{"formula": "In₂Ga₄PAs₅", "sg": "Pm", "case": "germanium dopant on an indium site (Ge_In) (next to 2 As and 2 P), site fraction 1/4", "xc": "LDA", "remark": "doubtful: it includes the strain energy of another functional's geometry", "substitution energy [eV]": 0.97}
{"formula": "C15 HfW₂", "case": "zirconium dopant on a hafnium site (Zr_Hf), site fraction 1/8", "xc": "r2SCAN", "substitution energy [eV]": 0.08}
{"formula": "CuAu-ordered InGaP₂", "sg": "P4̄m2", "case": "sulfur dopant on a phosphorus site (S_P), site fraction 1/16", "xc": "PET-OMat-S (machine-learned potential)", "substitution energy [eV]": -0.30}
{"formula": "Zn₃Al₅", "sg": "P2/m", "case": "magnesium dopant on a zinc site (Mg_Zn) (next to 8 Al and 4 Zn), site fraction 1/12", "xc": "PBEsol", "remark": "doubtful", "substitution energy [eV]": -0.04}
{"formula": "Ge2SiN4", "sg": "P21/m", "case": "O substituting for N (site 3 of 4), 1 in 16", "xc": "PBEsol+D3(BJ)", "remark": "doubtful: it includes the strain energy of another functional's geometry", "substitution energy [eV]": 0.17}
{"formula": "M'-YTaO₄", "sg": "P2/c", "case": "chlorine dopant on an oxygen site (Cl_O) (4-fold site), site fraction 1/16", "xc": "WC", "remark": "doubtful: it includes the strain energy of another functional's geometry", "substitution energy [eV]": 5.68}
{"formula": "CaNiH₃", "sg": "R3̄m", "case": "cadmium dopant on a calcium site (Cd_Ca), site fraction 1/7", "xc": "revTPSS", "remark": "doubtful: it includes the strain energy of another functional's geometry", "substitution energy [eV]": 2.92}
{"formula": "SnSi5", "sg": "P3m1", "case": "P substituting for Si (site 2 of 5), 1 in 20", "xc": "PBE", "substitution energy [eV]": 0.36}
{"formula": "La4Se3S", "sg": "Pm-3m", "case": "I substituting for S, 1 in 4", "xc": "PBE+D3", "remark": "doubtful: it includes the strain energy of another functional's geometry", "substitution energy [eV]": 1.78}
{"formula": "TiMoN₂", "sg": "P3m1", "case": "vanadium dopant on a molybdenum site (site 2 of 2), site fraction 1/8", "xc": "PBEsol", "substitution energy [eV]": -1.07}
{"formula": "β-Si3N4", "sg": "P63/m", "case": "Sb substituting for Si, 1 in 12", "xc": "PW91", "remark": "doubtful: it includes the strain energy of another functional's geometry", "substitution energy [eV]": 6.87}
{"formula": "HfTaNb₂N₄", "sg": "P3m1", "case": "oxygen dopant on a nitrogen site (O_N) (next to 3 Hf and 3 Nb), site fraction 1/16", "xc": "PBEsol", "substitution energy [eV]": -0.86}
{"formula": "B1 AgCl", "case": "gold dopant on a silver site (Au_Ag), site fraction 1/16", "xc": "AM05", "remark": "doubtful: it includes the strain energy of another functional's geometry", "substitution energy [eV]": 1.05}
{"formula": "Mg2Cd", "sg": "Cmcm", "case": "Zn substituting for Mg (next to 6 Cd and 6 Mg), 1 in 24", "xc": "PBE+D3(BJ)", "remark": "doubtful: it includes the strain energy of another functional's geometry", "substitution energy [eV]": 0.28}
{"formula": "In₃GaP₄", "sg": "P4̄3m", "case": "lead dopant on a gallium site (Pb_Ga), site fraction 1/4", "xc": "LDA", "substitution energy [eV]": 1.68}
{"formula": "Ni₂SeS", "sg": "P3m1", "case": "boron dopant on a sulfur site (B_S), site fraction 1/9", "xc": "PBEsol", "substitution energy [eV]": 0.93}
{"formula": "KCdSb", "sg": "P4/nmm", "case": "gallium dopant on a cadmium site (Ga_Cd), site fraction 1/8", "xc": "PBE", "remark": "doubtful: it includes the strain energy of another functional's geometry", "substitution energy [eV]": 0.16}
{"formula": "Ti₃PtSi₄", "sg": "Pm", "case": "scandium dopant on a titanium site (Sc_Ti) (site 3 of 3), site fraction 1/12", "xc": "LDA", "remark": "doubtful: it includes the strain energy of another functional's geometry", "substitution energy [eV]": -0.10}
{"formula": "Sr2PbTiO6", "sg": "P4mm", "case": "V substituting for Ti, 1 in 4", "xc": "PBE", "substitution energy [eV]": 1.93}
{"formula": "WC-type NbN", "case": "tantalum dopant on a niobium site (Ta_Nb), site fraction 1/18", "xc": "PET-OMat-S (machine-learned potential)", "substitution energy [eV]": -0.15}
{"formula": "Zr₂NbN₃", "sg": "P3̄m1", "case": "boron dopant on a nitrogen site (B_N) (next to 6 Zr), site fraction 1/12", "xc": "PBEsol", "substitution energy [eV]": 2.79}
{"formula": "Pt₃NiSi₄", "sg": "Pm", "case": "germanium dopant on a silicon site (Ge_Si) (next to 2 Ni and 4 Pt), site fraction 1/16", "xc": "PET-MAD-S 1.6 (machine-learned potential)", "substitution energy [eV]": 0.52}
{"formula": "Ca₂Mg₃Si", "sg": "R3̄m", "case": "antimony dopant on a silicon site (Sb_Si), site fraction 1/4", "xc": "r2SCAN", "remark": "doubtful: it includes the strain energy of another functional's geometry", "substitution energy [eV]": -1.32}
{"formula": "B2 PdMn", "sg": "Pm-3m", "case": "Pt substituting for Mn, 1 in 16", "xc": "PBE", "substitution energy [eV]": -0.12}